DFT results

Mg4RuIn8Sn3As16 (space group I-4m2) was studied in r²SCAN+rVV10, where its formation energy per atom equals -0.32 eV/atom.

Y4Ag3Ga (space group R-3m) was studied in r²SCAN, where its formation energy per atom equals -0.42 eV/atom.

fcc Ru was studied in r²SCAN, where its formation energy per atom equals 0.12 eV/atom.

Within r²SCAN, Li4Ba3Bi4 (space group Immm) is found to have a formation energy per atom of -0.95 eV/atom.

Bi4Rh3IrS4 (space group R3) was studied in r²SCAN, where its formation energy per atom equals -0.46 eV/atom.

Within r²SCAN, Ba2Ni2Hg (space group Cmmm) is found to have a formation energy per atom of -0.10 eV/atom.

Within r²SCAN, LiRu3Al4 (space group Pmmm) is found to have a formation energy per atom of -0.64 eV/atom.

Within r²SCAN, Y2ZnGa3 (space group P3m1) is found to have a formation energy per atom of -0.69 eV/atom.

anti-K2NiF4-type Ca4Bi2O was studied in r²SCAN+rVV10, where its formation energy per atom equals -1.76 eV/atom.

Within r²SCAN, La4Pt3Ga (space group Pmm2) is found to have a formation energy per atom of -1.10 eV/atom.

MgHf3N4 (space group Cmmm) was studied in r²SCAN, where its formation energy per atom equals -1.79 eV/atom.

Within r²SCAN, Hf2Zr2Al3 (space group P6/mmm) is found to have a formation energy per atom of -0.46 eV/atom.

Within r²SCAN, CaGa10O16 (space group R3m) is found to have a formation energy per atom of -2.12 eV/atom.

Within r²SCAN, Hf7MoO16 (space group P1) is found to have a formation energy per atom of -3.54 eV/atom.

Zr3N2 (space group R-3c) was studied in GGA-PBEsol, where its formation energy per atom equals -1.58 eV/atom.

Within r²SCAN+D4, tetradymite Bi2Te2S is found to have a formation energy per atom of -0.34 eV/atom.

Within r²SCAN, Sr7Al16GeSi16O64 (space group P1) is found to have a formation energy per atom of -3.19 eV/atom.

Within r²SCAN, CaPd2As (space group Pnma) is found to have a formation energy per atom of -0.87 eV/atom.

Na2Au4Zn3 (space group Cmcm) was studied in r²SCAN, where its formation energy per atom equals -0.27 eV/atom.

Zn16HfTi7O32 (space group C2) was studied in r²SCANh, where its formation energy per atom equals -2.41 eV/atom.

Within r²SCAN, YNb31N32 (space group Pm-3m) is found to have a formation energy per atom of -1.13 eV/atom.

Ag2CdSiTe4 (space group I-42m) was studied in r²SCAN+rVV10, where its formation energy per atom equals -0.18 eV/atom.

Within r²SCAN, Ta2NbAu2 (space group I4/mmm) is found to have a formation energy per atom of -0.18 eV/atom.

Within r²SCAN, C14 HfFe2 (space group P6_3/mmc) is found to have a formation energy per atom of -0.24 eV/atom.